According to harmonic transition-state theory on optB88-vdW//rev-vdW-DF2, the CH3C(C)NCHC + O → CH2C(C)NCHC + OH reaction with all species adsorbed on Ni(111) (remark: the same calculation in rev-vdW-DF2 missed its lab check on barriers) has a log10(kf/s⁻¹) at 200 °C, per site at unit coverages of -0.1, a log10(kf/s⁻¹) at 300 °C, per site at unit coverages of 2.0, a log10(kf/s⁻¹) at 400 °C, per site at unit coverages of 3.5 and a log10 of the backward rate constant in site⁻¹ s⁻¹ at 300 °C and unit coverages of 10.2.

At the DFT (r2SCAN) level, polar orthorhombic HfO2 (space group 29) with cation-site Ba at 3.12% and compensating O vacancies on 1.56% of the O sublattice (0% biaxially strained (111) film, disorder represented by a single Hf31BaO63 SQS, concerted polarization flip via Pbcm as the oxygens pass between cations from one side of their plane to the other) (remark: not checked against measurements) shows a ferroelectric switching barrier of 169.6 meV per formula unit, an energy difference between the reversed and initial states at fixed dopant positions of -0.1 meV per formula unit and a ½ΔP on switching, c-axis component of 66.3 μC/cm2.